Calculations on the Mn-Fe-Al compound Mn2FeAl3 (P4/mmm) with DFT (r2SCAN) yield a net spin moment of 1.00 Bohr magnetons per atom.

With r²SCAN+rVV10, we obtain for LiFe2IO6 (R3) a net spin moment of 0.00 Bohr magnetons per atom.

With DFT (r2SCAN), we obtain for the La-Co-Cd compound LaCoCd5 (P4/mmm) (same cell size and shape as LaCoIn5) a net spin moment of 0.24 Bohr magnetons per atom.

With DFT (r2SCAN), we obtain for gadolinium arsenate (I41/amd) a net spin moment of 1.17 Bohr magnetons per atom.

With DFT-PBEsol, we obtain for L21 Co2MnSb (pressure: 6 GPa) a net spin moment of 1.44 Bohr magnetons per atom.

With r²SCAN-L, we obtain for L21 TiCo2Ga a net spin moment of 0.25 Bohr magnetons per atom. Measurements on it find a saturation moment per atom of 0.2 μB (L2_1).

Calculations on the Hf-Mn-Ir compound Hf2Mn3Ir (R-3m) ((11-20)-plane biaxial strain: -1%) with HSEsol (remark: not the ground state) yield a net spin moment of 1.38 Bohr magnetons per atom.

With DFT (LDA), we obtain for ZrVSe4 (C2/m) a net spin moment of 0.18 Bohr magnetons per atom.

Calculations on CsCl-type NiMn (under uniaxial strain of -0.8% in the [110] direction) with HSEsol yield a net spin moment of 2.50 Bohr magnetons per atom.

With DFT-PBEsol, we obtain for the magnesium manganese oxide MgMn2O3 (Immm) (remark: not the ground state) a net spin moment of 1.56 Bohr magnetons per atom.

With LDA (VWN), we obtain for Sc3VO4Br4 (Fmm2) (pressure: 6 GPa) a net spin moment of 0.17 Bohr magnetons per atom.

Calculations on the strontium manganese antimonide SrMn2Sb2 (I4/mmm) (pressure: 0.5 GPa) with hybrid DFT (HSE06) yield a net spin moment of 0.00 Bohr magnetons per atom.

With hybrid DFT (HSE06), we obtain for CrSi2 (P4/mmm) (remark: not the ground state) a net spin moment of 0.64 Bohr magnetons per atom.

Calculations on nickel metasilicate (R-3) ([0001] axis strained by -2.25%, remaining dimensions unchanged) with DD-RSH-CAM yield a net spin moment of 0.40 Bohr magnetons per atom.

With DFT (r2SCAN), we obtain for the V-Ru-Pt-Au compound VRuPtAu (Pmmm) ((100)-plane biaxial strain: -3%) (remark: doubtful) a net spin moment of 0.09 Bohr magnetons per atom.

With DFT (LDA), we obtain for the Li-Ni compound LiNi3 (Pm-3m) a net spin moment of 0.00 Bohr magnetons per atom.

With optB88-vdW, we obtain for the Ni-Ag-Ga-Al compound NiAgGaAl (F-43m) (same cell size and shape as NiCuGaAl) a net spin moment of 0.00 Bohr magnetons per atom.

With optB86b-vdW, we obtain for the manganese copper silicide Mn2CuSi (P4/mmm) a net spin moment of 1.19 Bohr magnetons per atom.

With DFT (r2SCAN), we obtain for Nb3Fe2Pd (P4/mmm) (remark: doubtful: the cells may be in different spin or electronic states, so their differences needn't come from the stated change) a net spin moment of 0.45 Bohr magnetons per atom.

Calculations on the Co-Cu compound CoCu3 (C2/m) with DFT-PBEsol yield a net spin moment of 0.37 Bohr magnetons per atom.

Calculations on Mn4SSeTe2 (R3m) with HISS yield a net spin moment of 2.50 Bohr magnetons per atom.

Calculations on the calcium iridium manganese silicide CaIrMnSi2 (I-4m2) with hybrid DFT (HSE06) yield a net spin moment of 0.63 Bohr magnetons per atom.

Calculations on the calcium manganese fluoride CaMnF6 (R-3m) with PBEsol+SOC yield a net spin moment of 0.37 Bohr magnetons per atom.

Calculations on the Nb-V-Au compound NbVAu8 (Cmmm) with WC yield a net spin moment of 0.10 Bohr magnetons per atom.

Calculations on the rubidium vanadium manganese fluoride Rb2VMnF6 (Fm-3m) with HLE16 yield a net spin moment of 0.20 Bohr magnetons per atom.

Calculations on MoN2F4 (P-1) (under uniaxial strain of +0.8% in the [100] direction) with rMS-RPBEl yield a net spin moment of 0.29 Bohr magnetons per atom.

With mTASK, we obtain for oxygen (P42/mnm) (pressure: 4.5 GPa) a net spin moment of 1.00 Bohr magnetons per atom.

With DFT (r2SCAN), we obtain for the Ti-Ni-Pt compound TiNiPt5 (P4/mmm) a net spin moment of 0.36 Bohr magnetons per atom.

With hybrid DFT (HSE06), we obtain for the Ca-Co-Ag compound Ca2Co3Ag (R-3m) a net spin moment of 0.76 Bohr magnetons per atom.

Calculations on Na3CrMo2O6 (C2/m) with DFT (r2SCAN) (remark: not the ground state) yield a net spin moment of 0.25 Bohr magnetons per atom.

Calculations on the Co-Rh compound Co4Rh (I4/m) ((001)-plane biaxial strain: +1%) with DFT-PBEsol yield a net spin moment of 1.51 Bohr magnetons per atom.

Calculations on Fe2Co (Cmmm) with DFT (r2SCAN) yield a net spin moment of 2.40 Bohr magnetons per atom.